DFT results

Calculations on an ordered monolayer of the carboxylic acid C11H5F17O2 (R-COOH → RCOO* + ½ H2, R = 1H,1H,2H,2H-perfluorodecyl) on pristine (111) facet of Ni (grafting density 2.4 molecules/nm², 1 per simulation cell) with optB88-vdW on rev-vdW-DF2 geometries (remark: not checked against measurements; uncertain by about 0.2 μB) yield a change in the ferromagnetic slab's spin magnetic moment on monolayer formation of 0.2 μB per molecule.
Calculations on an ordered monolayer of the alcohol C12H26O (R-OH → RO* + ½ H2, R = dodecyl) on bare Co(0001) (5.44 molecules per nm², 2 per cell) with r2SCAN+rVV10 on rev-vdW-DF2 geometries (remark: not checked against measurements; uncertain by about 0.2 μB) yield a change in the ferromagnetic slab's spin magnetic moment on monolayer formation of 0.3 μB per molecule.